Computed values

Sc8AlInN10 in R-3m; LDA; calculated smallest direct gap 1.060 eV